Calculated properties

C18H12As4 (P-1) by r2SCAN+D3(BJ) (remark: doubtful: the cells may differ in a second way, such as a distortion that only some of them made, so their differences needn't come from the stated change) → average distance from the As site to its first coordination shell 1.846 Å
La2C2As4ClF (Pm) by DFT-HSE06 → average distance from the As site to its first coordination shell 1.755 Å
Ga4As3F3 (Cm) by DFT-r2SCAN → average distance from the As site to its first coordination shell 2.440 Å